Simulation summary

We ran Boltzmann equation in PET-MAD, on a structure that the potential relaxed and DFT didn't on NaMg4Ag3Sb4 (P-42m) (temperature: 300) and found that its orientationally averaged κph at room temperature from the BTE with MLIP force constants is 0.83 W/m-K, its lattice thermal conductivity along the most conductive direction at room temperature from the Boltzmann transport equation with a machine-learned potential is 0.84 W/m-K, its LTC in the most thermally resistive direction at room temperature from the phonon Boltzmann equation with MLIP force constants is 0.82 W/m-K, its κph anisotropy ratio (max/min, 300 K, MLFF + BTE) is 1.02, its average isotopically pure lattice thermal conductivity at room temperature (BTE, machine-learning potential) is 0.83 W/m-K and its phonon ⟨Γ/ω⟩ at room temperature (MLIP, BTE) is 6.7 %.